Computed values

Ti–O scission reaction between H3PO4 and a water-solvated titanium silicate cluster (TiF3-OSi(OH)3), 3 additional explicit water molecules, 1 M etchant, pathway in which the metal first binds the incoming group by ωB97M-V/C-PCM//B3LYP-D4 (remark: this method missed its lab check; the metal has fewer neighbors than in many solids, so may react far more easily than its film; the metal may hold too few waters; ωB97M-V's barriers on metals are below measured ones; forms with a further bridge, which can be much lower, were left out) → activation free energy at 25 °C (largest rise from the reactants or any earlier minimum) 58.1 kJ mol⁻¹, common logarithm of the transition-state theory (TST) rate per bond per second in 1 molar etchant at 25 °C 2.6
the aqueous cleavage of the Si-Si bond of SiF3-SiH3 (a cluster model of silicon) by water (helped by NH3), 3 further explicit waters, etchant at 1 mol/L, an alternative to the lowest path found, associative path by DLPNO-CCSD(T)/CBS//B3LYP-D4 plus ωB97M-V/SMD solvation (remark: this method missed its lab check) → activation free energy at 25 °C (largest rise from the reactants or any earlier minimum) 74.8 kJ mol⁻¹
HF2⁻ attack on a TaO(OH)2-OTaO(OH)2 cluster representing Ta2O5 with Ta–O bond rupture in aqueous medium, microsolvated by 2 additional H2O, etchant at 1 M, associative route (new group binds the metal first), not the lowest identified by PBE0-D3(BJ)/SMD//B3LYP-D4 (remark: this method missed its lab check; the vibrations don't confirm a saddle; the metal has fewer neighbors than in many solids, so may react far more easily than its film; the metal may hold too few waters; ωB97M-V's barriers on metals are below measured ones; forms with a further bridge, which can be much lower, were left out) → activation free energy at 25 °C (largest rise from the reactants or any earlier minimum) 65.7 kJ mol⁻¹
breaking of the Si-O bond of SiH3-OH by acid hydrolysis with H3O⁺ as the aqueous etchant, 3 added explicit waters, c(etchant) = 1 mol/L, along the associative path by LC-ωPBE-D3(BJ)/SMD//B3LYP-D4 (remark: this method missed its lab check; probably too high, as the hydronium must stay beside the bond) → activation free energy at 25 °C (largest rise from the reactants or any earlier minimum) 49.0 kJ mol⁻¹, common logarithm of the transition-state theory (TST) rate per bond per second in 1 molar etchant at 25 °C 4.2
the aqueous oxidation of the Si-Si bond of SiH2F-SiH3 (a cluster model of silicon) by H2SO5, 3 further explicit waters, etchant at 1 mol/L, its parts already together, an alternative to the lowest path found, one-step oxidation by LC-ωPBE-D3(BJ)/SMD//B3LYP-D4 (remark: this method missed its lab check) → activation free energy at 25 °C (largest rise from the reactants or any earlier minimum) 111.6 kJ mol⁻¹
HF attack with H3O⁺ on the Ge-Ge bond of Ge(GeH3)2(OH)-GeH3 in aqueous solution (germanium cluster model), 3 additional explicit water molecules, 1 M preassociated etchant, associative pathway by r2SCAN-D4/SMD//B3LYP-D4 (remark: this method missed its lab check; ωB97M-V's barriers for Ge and SiGe are far above those from measured etch rates) → activation free energy at 25 °C (largest rise from the reactants or any earlier minimum) 150.4 kJ mol⁻¹, common logarithm of the transition-state theory (TST) rate per bond per second with 1 molar pre-associated etchant at 25 °C -13.6
cleavage of the Si–Si bond in the Si cluster model SiH(SiH3)2-SiH3 by aqueous HF2⁻, 4 added explicit waters, c(etchant) = 1 mol/L, along the associative path by ωB97M-V/C-PCM//B3LYP-D4 (remark: this method missed its lab check) → activation free energy at 25 °C (largest rise from the reactants or any earlier minimum) 122.8 kJ mol⁻¹, common logarithm of the transition-state theory (TST) rate per bond per second in 1 molar etchant at 25 °C -8.7
the aqueous cleavage of the B-O bond of B(OH)2-OSi(OH)3 (a cluster model of borosilicate glass) by HF2⁻, 6 further explicit waters, etchant at 1 mol/L, associative path by LC-ωPBE-D3(BJ)/SMD//B3LYP-D4 (remark: this method missed its lab check) → activation free energy at 25 °C (largest rise from the reactants or any earlier minimum) 35.4 kJ mol⁻¹, common logarithm of the transition-state theory (TST) rate per bond per second in 1 molar etchant at 25 °C 6.6
the aqueous cleavage of the Hf-O bond of Hf(OSiH3)2(OH)-OSiH3 (a cluster model of a silicate of Hf) by HCl, 3 further explicit waters, etchant at 1 mol/L, its parts already together, a path on which the metal first binds the new group by PBE0-D3(BJ)/SMD//B3LYP-D4 (remark: this method missed its lab check; the metal has fewer neighbors than in many solids, so may react far more easily than its film; the metal may hold too few waters; ωB97M-V's barriers on metals are below measured ones; forms with a further bridge, which can be much lower, were left out) → activation free energy at 25 °C (largest rise from the reactants or any earlier minimum) 74.5 kJ mol⁻¹, common logarithm of the transition-state theory (TST) rate per bond per second with 1 molar pre-associated etchant at 25 °C -0.3
water-induced Si–F bond scission in the Si(SiH3)3–F cluster model of post-halogen-etch Si in aqueous media, 1 further explicit water, in pure water, an alternative to the lowest path found, associative path by PBE0-D3(BJ)/SMD//B3LYP-D4 (remark: this method missed its lab check) → activation free energy at 25 °C (largest rise from the reactants or any earlier minimum) 111.5 kJ mol⁻¹
Si-Si bond oxidation by H2O2 in water (silicon cluster model Si(SiH3)2(OH)-SiH3), stepwise oxidation mechanism, 4 additional explicit waters, etchant concentration 1 mol/L by LC-ωPBE-D3(BJ)/SMD//B3LYP-D4 (remark: this method missed its lab check) → activation free energy at 25 °C (largest rise from the reactants or any earlier minimum) 106.0 kJ mol⁻¹, common logarithm of the transition-state theory (TST) rate per bond per second in 1 molar etchant at 25 °C -5.8
the aqueous oxidation of the Si-Si bond of Si(OH)3-Si(SiH3)3 (a cluster model of silicon) by HO2⁻, 3 further explicit waters, etchant at 1 mol/L, multistep oxidation by LC-ωPBE-D3(BJ)/SMD//B3LYP-D4 (remark: this method missed its lab check) → activation free energy at 25 °C (largest rise from the reactants or any earlier minimum) 59.3 kJ mol⁻¹, common logarithm of the transition-state theory (TST) rate per bond per second in 1 molar etchant at 25 °C 2.4
In–P bond oxidation in In(OH)2(H2O)-PH2 (InP cluster model) by aqueous H2O2, no further explicit waters, etchant at 1 mol/L, an alternative to the lowest path found, multistep oxidation by ωB97M-V/C-PCM//B3LYP-D4 (remark: this method missed its lab check; the vibrations don't confirm a saddle; probably too high, as this functional overestimates saddles with a long O-O bond; the metal has fewer neighbors than in many solids, so may react far more easily than its film; the metal may hold too few waters; ωB97M-V's barriers on metals are below measured ones) → activation free energy at 25 °C (largest rise from the reactants or any earlier minimum) 134.1 kJ mol⁻¹
HF2⁻ attack on a Zr(OH)3-OZr(OH)3 cluster representing ZrO2 with Zr–O bond rupture in aqueous medium, 6 additional explicit water molecules, 1 M etchant, pathway in which the metal first binds the incoming group by PBE0-D3(BJ)/SMD//B3LYP-D4 (remark: this method missed its lab check; the metal has fewer neighbors than in many solids, so may react far more easily than its film; the metal may hold too few waters; ωB97M-V's barriers on metals are below measured ones; forms with a further bridge, which can be much lower, were left out) → activation free energy at 25 °C (largest rise from the reactants or any earlier minimum) 56.3 kJ mol⁻¹, common logarithm of the transition-state theory (TST) rate per bond per second in 1 molar etchant at 25 °C 2.9
B-O bond cleavage in B(OH)2-OSi(OH)3 (a borosilicate glass cluster model) by F⁻ in aqueous solution, etchant 1 mol dm⁻³, 1 additional explicit solvent water, associative mechanism by DLPNO-CCSD(T)/CBS//B3LYP-D4 plus ωB97M-V/SMD solvation (remark: this method missed its lab check; with so few waters the barrier may be far off) → activation free energy at 25 °C (largest rise from the reactants or any earlier minimum) 78.8 kJ mol⁻¹, common logarithm of the transition-state theory (TST) rate per bond per second in 1 molar etchant at 25 °C -1.0
the aqueous cleavage of the Ga-O bond of Ga(OH)F(H2O)-OGa(OH)2(H2O) (a cluster model of Ga2O3) by H2O2 (keeping its O-O bond), 3 further explicit waters, etchant at 1 mol/L, a path on which the metal first binds the new group by PBE0-D3(BJ)/SMD//B3LYP-D4 (remark: this method missed its lab check; the metal has fewer neighbors than in many solids, so may react far more easily than its film; the metal may hold too few waters; ωB97M-V's barriers on metals are below measured ones; forms with a further bridge, which can be much lower, were left out) → activation free energy at 25 °C (largest rise from the reactants or any earlier minimum) 34.5 kJ mol⁻¹, common logarithm of the transition-state theory (TST) rate per bond per second in 1 molar etchant at 25 °C 6.7